{"compound": "rhombohedral BiSbSTe2", "space_group": "R3m", "system": "(0001)-plane biaxial strain: -1%", "method": "PBE+D3(BJ)", "V/N [Å^3/atom]": 29.1}